{"compound": "gaseous AlBr3", "system": "name: aluminium tribromide", "method": "binary-encounter-Bethe (BEB) theory on G0W0 levels//ωB97X-D3(BJ)", "remark": "not checked against measurements", "total electron-impact ionization cross section at 12 eV [Å²]": 0.370, "total electron-impact ionization cross section at 15 eV [Å²]": 2.97, "total electron-impact ionization cross section at 20 eV [Å²]": 7.09, "total electron-impact ionization cross section at 30 eV [Å²]": 11.9, "total electron-impact ionization cross section at 50 eV [Å²]": 14.9, "total electron-impact ionization cross section at 70 eV [Å²]": 15.0}
{"compound": "gaseous SnH2Me2", "system": "name: dihydridodimethyltin", "method": "binary-encounter-Bethe (BEB) theory on G0W0 levels//ωB97X-D3(BJ)", "remark": "not checked against measurements", "total electron-impact ionization cross section at 12 eV [Å²]": 0.473, "total electron-impact ionization cross section at 15 eV [Å²]": 1.89, "total electron-impact ionization cross section at 20 eV [Å²]": 4.88, "total electron-impact ionization cross section at 30 eV [Å²]": 8.72, "total electron-impact ionization cross section at 50 eV [Å²]": 11.3, "total electron-impact ionization cross section at 70 eV [Å²]": 11.5}